{"formula": "acetone adsorbed on bare monoclinic HfO2(-111)", "case": "molecular adsorption, coverage 0.76 nm⁻²", "xc": "r²SCAN+rVV10", "remark": "a bond of the surface opens", "shortest O-Hf bond length between adsorbate and surface [Å]": 1.97, "shortest C-O bond length between adsorbate and surface [Å]": 1.47, "largest adsorption-induced change in C-O bond length [Å]": 0.163, "largest C-C bond length change upon adsorption [Å]": 0.014}